Simulation summary

According to sX-LDA, HfSeTe [P3m1] (at 6 GPa) has a near-Fermi-level density of states (DOS, window half-width ≈ 0.2 eV) of 0.227 states/eV per atom.
At the rVV10 level, VSTe [P3m1] shows a crystallographic density D_x of 5.096 g cm⁻³, a mean NN distance of 2.500 Å, an a of 3.517 Å, a lattice parameter c of 12.81 Å and a mean V-site bond distance (CN = 6) of 2.570 Å.
According to HSE06, HfZrMoIr [F-43m] has a B_0 of 199 GPa.
According to rVV10, Sn3NbS2Se3 [P3m1] has an elastic constant C33 of 37.26 GPa, an elastic constant C44 of 7.04 GPa and a Voigt-Reuss-Hill Poisson ratio ν_VRH of 0.329.